Calculated properties

At the transition-state theory on r2SCAN+rVV10 level, the reaction HfCl4 → HfCl3* + Cl* at a full inhibitor layer of butyltrihydroxysilane (bound by Si(nBu)(OH)3 + OH* → SiC4H11O3* + H2O; 4.2 per nm²) on OH-terminated amorphous HfO2 (6.7 OH nm⁻²) (lateral cell area 1.19 nm², under 10 Pa of gas) (remark: not checked against measurements; a lower path may exist; from a constrained structure, not a true saddle; one patch of a glass that a learned potential made; the reference layer relaxed to a lower form; the top is only an upper limit; the top may be a constrained point on the way into the layer; with estimated vibrations) shows a log10 of the forward prefactor in s⁻¹ at 250 °C, with the adsorbed state as the initial state of 11.4 and a base-10 logarithm of the unimolecular rate constant from the adsorbed state in s⁻¹ at 250 °C of 3.3.
According to transition-state theory on r2SCAN+rVV10, the reaction [CH2O3S]H* + RuO4 → [CH2O3S]ORuO2(OH)* at a full inhibitor layer of methanesulfonic acid (bound by MeSO3H → CH3SO3* + ½ H2; 5.7 per nm²) on bare Ru(0001) surface (lateral cell area 1.57 nm², under 10 Pa of gas) (remark: not checked against measurements; each molecule is taken to wait as the bound ion; the adsorbed precursor is ionized, so this holds only at about one per cell; with estimated vibrations) has a log10 of the forward prefactor in s⁻¹ at 250 °C, with the adsorbed state as the initial state of 10.9 and a base-10 logarithm of the unimolecular rate constant from the adsorbed state in s⁻¹ at 250 °C of -1.3.
At the transition-state theory on r2SCAN+rVV10 level, the reaction [C4H8S]H* + RuO4 → [C4H8S]ORuO2(OH)* at a full inhibitor layer of butanethiol (bound by BuSH → C4H9S* + ½ H2; 6.1 per nm²) on bare Cu(111) surface (lateral cell area 1.48 nm², under 10 Pa of gas) (remark: not checked against measurements; an unconfirmed saddle; the adsorbed precursor is ionized, so this holds only at about one per cell; with estimated vibrations) shows a log10 of the forward prefactor in s⁻¹ at 250 °C, with the adsorbed state as the initial state of 11.6 and a base-10 logarithm of the unimolecular rate constant from the adsorbed state in s⁻¹ at 250 °C of 0.0.
According to transition-state theory on r2SCAN+rVV10, the reaction MoO2Cl2 → MoO2Cl* + Cl* at a full inhibitor layer of 1,2-ethanedithiol (bound by ethanedithiol → C2H5S2* + ½ H2; 3.4 per nm²) on clean (100) surface of TiN (lateral cell area 1.78 nm², under 10 Pa of gas) (remark: not checked against measurements; from a constrained structure, not a true saddle; the inhibitors move aside, over an unknown barrier; the reference layer relaxed to a lower form; with estimated vibrations) has a log10 of the forward prefactor in s⁻¹ at 400 °C, with the adsorbed state as the initial state of 13.2 and a base-10 logarithm of the unimolecular rate constant from the adsorbed state in s⁻¹ at 400 °C of 7.2.
According to transition-state theory on r2SCAN+rVV10, the reaction Hf(OiPr)4 → Hf(OiPr)3* + OiPr* (Hf(OiPr)4 = tetraisopropoxohafnium) at a full inhibitor layer of butanethiol (bound by BuSH → C4H9S* + ½ H2; 6.1 per nm²) on bare W(110) (1.48 nm² cell, gas at 10 Pa) (remark: not checked against measurements; a structure isn't fully relaxed; from a constrained structure, not a true saddle; with estimated vibrations) has a log10 of the forward prefactor in s⁻¹ at 250 °C, with the adsorbed state as the initial state of 10.3 and a base-10 logarithm of the unimolecular rate constant from the adsorbed state in s⁻¹ at 250 °C of -76.2.